DFT results

A neutral W-on-Te antisite (W_Te) in 2H-WTe2 (under +2.4% of biaxial strain in the (0001) plane, 24-atom cell, W-rich) was studied in rev-vdW-DF2, where its formation energy equals 4.40 eV.

trigonal GeBi3SbTe7 in P3m1 was studied in rev-vdW-DF2, where its calculated widest gap near the Fermi level equals 0.318 eV and its calculated gap between filled and empty levels equals 0.318 eV.

The (110) surface plane of zinc-blende AlP in F-43m (9.7 Å film) was studied in PBE0@PBE, where its calculated band gap equals 2.35 eV. When bulk AlP (zincblende, F-43m) is measured, the band gap is 2.45 eV (298 K, indirect).

Within PET-MAD-S 1.6 (machine-learned potential), cubic LaAu in Pm-3m is found to have a formation energy of -0.81 eV/atom.

A 2D form of monoclinic HfZr2TaS8 in P2 (2 layers) was studied in optB88-vdW, where its density of states within about 0.2 eV of the Fermi level equals 0.337 states/eV per atom.

A neutral Ni vacancy in L12 Ni3Fe in Pm-3m (32-atom cell) was studied in LDA, where its mean outward shift of the defect site's first shell of neighbours equals -0.030 Å and its largest shift of a host atom equals 0.063 Å.

Within GGA-PBEsol, orthorhombic NbMoGe4 in Pmc2_1 is found to have a density of states within about 0.4 eV of the Fermi level of 0.371 states/eV per atom.

Within GGA-PBEsol, a neutral C-on-Si antisite (site 1 of 3) in GeSi3C3Sn in P3m1 (32-atom cell, from the pure elements) is found to have a formation energy of 3.81 eV.

Within GGA-PBEsol, a neutral interstitial O atom (O_i) in cubic CaF2 in Fm-3m (48-atom cell) is found to have a largest shift of a host atom of 0.114 Å.

Within PET-MAD-S 1.6 (machine-learned potential), cubic ordered GaAs0.75P0.25 in P-43m is found to have a shear modulus (Hill average) of 42.43 GPa, a Young's modulus (Hill average) of 104.7 GPa, an energy of mixing from GaP and GaAs in the F-43m structure of 7.113 meV/atom, a Poisson's ratio (Hill average) of 0.234, a Vickers hardness (empirical estimate) of 6.407 GPa and a longitudinal speed of sound in a polycrystal of 4.941 km/s.

Within MACE-MPA-0 (machine-learned potential), the (11-20) surface plane of hexagonal PtAu in P-6m2 (9.7 Å film) is found to have a surface energy of 1.32 J/m2.

The (11-20) surface of Al3InAsSb3 in R3m (13.0 Å film) was studied in r²SCAN, where its ionization energy equals 4.83 eV.

A neutral vacant O site (Va_O) in rhombohedral NiO in R-3m (28-atom cell) was studied in PBEsol+U, where its net spin moment of the cell equals 0.000 μB and its largest spin moment on one atom equals 1.644 μB.

orthorhombic ordered Ba0.25Sr0.75SnO3 in Pmm2 was studied in rigid-ion Morse (force field), where its highest zone-centre vibration of the computed cell equals 862.6 cm⁻¹ and its energy of mixing from SrSnO3 and BaSnO3 in the Imma structure equals 3.775 meV/atom.

A neutral interstitial H atom (H_i) in tetragonal NbO2 in I4_1/a (24-atom cell, Nb-rich) was studied in LAK (remark: doubtful: it includes the strain energy of another functional's geometry), where its formation energy equals 1.43 eV.

Within LDA, the (11-20) surface of Al2CO in P-6m2 (6.9 Å film) is found to have a mean distance to the nearest neighbour of 1.910 Å, a distance between the film's outermost nuclei of 5.528 Å and a shortest distance between two atoms of 1.863 Å.

monoclinic Ge2Si in C2/m (under +0.5% of biaxial strain in the (001) plane ({311} on the underlying cubic axes)) was studied in B3LYP, where its calculated widest gap near the Fermi level equals 1.757 eV and its calculated gap between filled and empty levels equals 1.757 eV.

A sheet of Bi2Sb2TeSe5 was studied in r²SCAN (remark: doubtful), where its electron affinity equals 4.87 eV.

Within PET-OMat-S (machine-learned potential), a 2D form of NiGaS2BrCl is found to have a formation energy of -0.58 eV/atom.

Within GGA-PBEsol, orthorhombic YSc2N3 in Immm is found to have a formation energy of -1.94 eV/atom.

Within GGA-PBEsol, the (010) surface plane of orthorhombic ordered In0.6Ga0.4P0.8As0.2 in Imm2 (8.1 Å film) is found to have a mean distance to the nearest neighbour of 2.437 Å, a distance between the film's outermost nuclei of 6.735 Å and a shortest distance between two atoms of 2.332 Å.

Within PBE+D3(BJ), monoclinic ordered Sn0.5Ge0.5Sb2Te4 in Cm is found to have a formation energy of -0.14 eV/atom.

Within LDA, a 2D form of tetragonal V2CO2 in I-4m2 (2 layers) is found to have a work function of 5.80 eV.

Within HSE06@PBE, trigonal Ga6PN5 in P31m is found to have a calculated band gap of 2.22 eV.

hexagonal ScRuP in P-62m was studied in GGA-PBE, where its volume equals 15.0 Å³/atom.

A 2D form of monoclinic InGa5Se4S2 in Cm (2 layers) was studied in PBE+D3(BJ) (remark: doubtful), where its ionization energy equals 5.58 eV.

A neutral vacant Se site (Va_Se) (site 1 of 3) in trigonal ordered MoSSe0.75Te0.25 in P3m1 (36-atom cell, from the pure elements) was studied in MACE-MPA-0+D3(BJ) (machine-learned potential), where its formation energy equals 2.70 eV.

monoclinic HfMoO5 in Pm was studied in r²SCAN, where its lattice constant a equals 3.932 Å, its lattice constant b equals 3.759 Å, its lattice constant c equals 6.450 Å, its density equals 6.232 g/cm³, its mean distance to the nearest neighbour equals 1.876 Å and its mean distance from Mo to its 6 nearest neighbours equals 1.922 Å.

Within GGA-PBE, the (010) surface plane of MnP-type PdSi (8.7 Å film) is found to have a density of states within about 0.2 eV of the Fermi level of 0.417 states/eV per atom.

The (0001) surface of ReFe3 in P63/mmc (8.0 Å film) was studied in GGA-PBEsol (remark: doubtful), where its surface energy equals 3.42 J/m2.

Within GGA-PBE, a neutral In-on-Ta antisite (In_Ta) in cubic Ta6InSn in Pm-3 (32-atom cell) is found to have a density of states within about 0.4 eV of the Fermi level of 0.886 states/eV per atom.

Within GGA-PBE, cubic Sc3TiN4 in Pm-3m is found to have a volume of 11.0 Å³/atom.